Mo-terminated A15 Mo3Al(001) / 8.2 Cl atoms per nm² / AlMo2-terminated A15 Mo3Al(001) junction, sequence from the lowest layer up, close-packed atomic rows parallel to each other; RPBE (remark: the same calculation in r2SCAN missed its lab check; an idealized interface; a lower structure may exist); work of separation (at the weakest cut) 1.03 J/m²
Ru(0001) fully covered with fcc-site H, O atom (in C9H24NO3Si, which has no bond to the surface; bonded to C and Si; one of 3 alike) of reacted (3-aminopropyl)triethoxysilane (turned into C9H24NO3Si (with H from the slab, with no bond to the surface)), coverage = 0.63/nm2; RPBE ΔSCF on r²SCAN+rVV10 geometries (remark: its lab check passed, but had no case like this; other products may be lower; the hole is probably overscreened in this small cell); core-level O 1s binding energy (from the Fermi level, calibrated to one measured line) 533.43 eV
lutetium vacancy on the Lu/Si-terminated (001) face of LuSi in the CrB structure, surface reconstruction not considered; RPBE (remark: the same calculation in r2SCAN missed its lab check on pure metals' adatoms; a lower path may exist; this ideal face wouldn't be stable in equilibrium); migration barrier (across [100]) 2.61 eV; activation energy of diffusion, formation plus migration (across [100], stoichiometric crystal at 300 °C) 3.46 eV
polar orthorhombic (Pca21) Hf0.5Zr0.5O2 with Ce on 6.25% of the cation sites, (111) film at -3% biaxial strain, one quasi-random Hf15Zr15Ce2O64 cell, single domain, axis 1 the long one and 3 along the polarization as counted from fluorite; DFT (PBEsol) (remark: not checked against measurements); piezoelectric constant e33 -2.31 C/m²; piezoelectric constant e31 -1.06 C/m²; piezoelectric constant e32 -1.85 C/m²; piezoelectric constant e15 -0.07 C/m²; piezoelectric constant e24 0.88 C/m²
the gas-phase dissociative ionization e⁻ + SnH2(PMe3) → SnH(PMe3)⁺ + H + 2 e⁻; r²SCAN-D4//ωB97X-D3(BJ) (remark: not checked against measurements); thermochemical threshold energy at 0 K 8.62 eV
electron-impact ion-pair formation from gas-phase TiCl₂(OH) giving TiCl(OH)⁺ and Cl⁻; B2GP-PLYP-D3(BJ)//ωB97X-D3(BJ) (remark: not checked against measurements); thermochemical threshold energy at 0 K 8.60 eV
reactant complex of the gas-phase ligand exchange Ru(dmpd)2 + AlH3 → RuH(dmpd) + AlH2(dmpd), singlet; dmpd: 2,4-dimethylpentadienyl; ωB97X-D3(BJ); entropy at 298 K and 1 bar relative to the separated reactants -149.5 J/(mol K); Ru-Al distance (additional bond between the two reactants) 2.89 Å; Ru-Al Mayer bond order (additional bond between the two reactants) 0.28; C-Al distance (additional bond between the two reactants) 2.75 Å; C-Al Mayer bond order (additional bond between the two reactants) 0.14; total Hirshfeld charge on the first reactant's atoms 0.39 e
RuSi (ruthenium silicide) (Pm3̄m, no. 221), bound O–vacancy pair, with the vacancy on the Si site,, nearest neighbors of O: 1 Si; r2SCAN meta-GGA; Bader charge of O -1.38 e; Bader volume of O 9.8 Å³